Calculated properties

When a two-dimensional (2D) nanosheet of BSb is calculated with PET-OMAD-S (machine-learned potential), the mean in-plane Young's modulus of the sheet is 80.21 N/m.
We ran GGA-PBEsol on ordered Mg0.2Zn0.8O (No. 160) (biaxially strained by +1% in the (0001) plane, cell otherwise fixed) and found that its hole mass (harmonic mean over directions) is 0.538 m_e, its energy relative to the unstrained cell is 2.333 meV/atom and its mean in-plane stress, positive in tension is 3.133 GPa.
We ran DFT-LDA on HfS3 (No. 11) and found that its volume is 19.1 Å³ per atom.
We ran PBE+U on LiCr3Ag4O8 (No. 166) and found that its energy of formation is -1.37 eV per atom.
We ran GLLB-SC on MgSiO3 (C2/m) (+4.5% biaxial strain in the (001) plane) and found that its computed band gap is 7.48 eV. Measurements on unstrained MgSiO3 (enstatite, Pbca) find a band gap of 8.8 eV (300 K, normal-incidence specular reflectance).
When CsInNb2O7 (No. 123) is calculated with MACE-MPA-0 (machine-learned potential), the lowest optical phonon at the zone centre (negative if imaginary) is -178.5 cm⁻¹.
When FePdNi2 (No. 160) (uniaxial strain ε = -2% along [0001]) is calculated with r²SCAN, the net moment is 1.20 μB per atom.
When B4 MgO is calculated with GGA-PBE, the computed smallest direct gap is 3.515 eV. Experiment gives MgO (magnesia, Fm-3m) a band gap of 7.8 eV.